Simulation summary

crystal & symmetry & method & theoretical band gap [eV] \\
\hline
Pb4Sn4S4Te3Se & Cm & PBEsol & 0.00 \\